Calculated properties

We ran r²SCAN on B in an interstitial position in Hf2 N3 Ti1 (I4/mmm) (remark: with one N atom pushed out of its site) and found that its E_b of one added B atom is -3.23 eV and its relaxation volume of one B interstitial is 11.8 Å³. When B in an interstitial position in Hf2 O1 Zr2 (P4/mmm) is calculated with r²SCAN, the E_b of one added B atom is 0.79 eV, the relaxation volume of one B interstitial is 7.5 Å³ and the B-induced change in net cell magnetic moment (one atom added) is 0.00 μ_B. When B in an interstitial position in As1 Pt1 (P-3m1) is calculated with r²SCAN, the E_b of one added B atom is -0.82 eV, the relaxation volume of one B interstitial is 6.8 Å³ and the B-induced change in net cell magnetic moment (one atom added) is 0.00 μ_B. When B in an interstitial position in Al10 La1 Pd2 (Fmmm) is calculated with r²SCAN, the E_b of one added B atom is -0.93 eV, the relaxation volume of one B interstitial is 8.8 Å³ and the B-induced change in net cell magnetic moment (one atom added) is 0.00 μ_B. When B in an interstitial position in Ca2 O3 Sc1 (Immm) is calculated with r²SCAN (remark: with the framework broken), the E_b of one added B atom is -2.34 eV. We ran r²SCAN on B in an interstitial position in Co7 Ge1 (Pmm2) and found that its E_b of one added B atom is -0.82 eV, its relaxation volume of one B interstitial is 7.7 Å³ and its B-induced change in net cell magnetic moment (one atom added) is -1.07 μ_B. When B in an interstitial position in Al1 Fe3 Si2 (P4/mmm) is calculated with r²SCAN, the E_b of one added B atom is -2.32 eV, the relaxation volume of one B interstitial is 10.5 Å³ and the B-induced change in net cell magnetic moment (one atom added) is 0.00 μ_B. We ran r²SCAN on B in an interstitial position in C3 Ti2 V2 (C2/m) and found that its E_b of one added B atom is -0.02 eV, its relaxation volume of one B interstitial is 2.0 Å³ and its B-induced change in net cell magnetic moment (one atom added) is 0.00 μ_B.